First-principles data

| formula | theory | calculated smallest valence-to-conduction band separation at the same k-point [eV] |
|---|---|---|
| elpasolite cesium sodium bismuth chloride | optB86b-vdW | 3.90 |